anatase cell of 8 TiO$_{2}$ units in which barium replaces 1 of the titanium atoms and 1 oxygen atom is missing, lowest-energy configuration found, relaxed at zero stress, space group Cm, ideal anatase axes a ≤ b, single domain, clamped, 0 K / r2SCAN+rVV10 with PBEsol's Born charges and ε∞ (remark: this method missed its lab check; the anatase cell is probably only metastable; the anatase cell is partly reconstructed; functionals give different space groups; the cell is polar, so this may be a frozen ferroelectric's response) / large-signal ε$_{r}$ (E ∥ a, ±1 MV/cm): 77.8 / ΔP$_{a}$ at E = 1 MV/cm: 6.80 μC/cm2 / stored energy density ∫E dP from 0 to 1 MV/cm along a: 2.38 J/cm³
an S vacancy near the interface of amorphous Al2O3 on monolayer MoS2, 1.5 Å into the monolayer MoS2 from interface 1, total charge 0, reaction: the S vacancy + H2 → 2 H on its cations / HISS + transition-state theory with a kT/h prefactor (remark: one path at one site in one model; a lower spin state wasn't relaxed; not checked against measurements) / log₁₀ of the forward reaction rate (s⁻¹) including zero-point energy at 125 °C: 7.8 / log₁₀ of the forward reaction rate (s⁻¹) including zero-point energy at 400 °C: 10.1 / common logarithm of the zero-point-corrected back-reaction rate in s⁻¹ at 125 °C: 1.7 / common logarithm of the zero-point-corrected back-reaction rate in s⁻¹ at 400 °C: 6.5
gas-phase reaction InMe2(vinyl) → InHMe2 + C2H2 / PBE0-D3(BJ) / imaginary frequency of the transition state (absolute value): 849 1/cm / TS C-H bond distance (cleaving bond): 1.813 Å / TS In-C bond distance (cleaving bond): 2.409 Å / In-H distance of the forming bond at the TS: 1.845 Å
reaction CH$_{3}$NCCH$_{2}$(a) → CH$_{2}$CNCH$_{2}$(a) + H(a) on IrSi(011), Si termination, b < a < c axis convention / RPBE//rev-vdW-DF2 / activation energy from the adsorbed reactant: 1.69 eV / transition-state energy relative to the gas-phase reactant: 0.06 eV
amorphous InGaZnO4 of low density (5.24 g/cm³), Zn atom (bonded to 4 O; 3.88 Å from the defect) at interstitial H (charge -1; as a hydroxyl; nearest metals In at 2.5 Å, In at 2.7 Å, Zn at 2.8 Å, In at 2.8 Å and In at 3.1 Å) / HSE06 on r2SCAN geometries (remark: such values missed their lab check; a learned potential made the glass; metals trap two of the electrons, and in HSE06 such forms are almost never as stable as charge +1; includes a lasting rearrangement of the glass) / C_Q(⁶⁷Zn): -30.5 MHz
substitutional F on one Si site 4.6 Å below the Si-terminated NiSi$_{2}$(111) surface, structural relaxation displaces fluorine from the site / rev-vdW-DF2 (remark: this method missed its lab check on pure metals) / F_Si defect formation energy with chemical potentials fixed by gas-phase HF minus ½ H$_{2}$ for F and the elemental solid for Si: 1.68 eV
amorphous In-Ga-Zn-O (In:Ga:Zn = 10:1:1), hydroxyl's H at interstitial H (charge +1) / HSE06 on r2SCAN geometries (remark: such values missed their lab check, which had only other elements; a learned potential made the glass; some sites aren't minima in HSE06; some sites include a lasting rearrangement of the glass) / size of the quadrupole coupling C_Q of ²H (mean over the 7 sites where its O is bonded to 3 In): 0.228 MHz
molybdenite (MoS$_{2}$) (space group P6$_{3}$/mmc), tungsten atom occupying a molybdenum lattice site / DD-RSH-CAM (remark: a further charge may be stable) / sole stable charge state: 0.00 e